Simulation summary

## clean monoclinic HfO2(001) surface, C atom (bonded to 2 H and 2 C; one of 2 alike) of intact adsorbed Ru(EtCp)2, surface coverage 0.95 nm⁻²
r²SCAN+rVV10 results
remark: the surface is metastable, as it has a lower form; partly dissociated, with a bond stretched by over 18%; a bond of the surface opens
smallest bonded C–H distance: 1.09 Å
longest C–H bond length: 1.10 Å
d_min(C–C): 1.50 Å
longest C-C bond distance: 1.53 Å
height above the topmost non-hydrogen atom of the adsorbate-free surface: 2.5 Å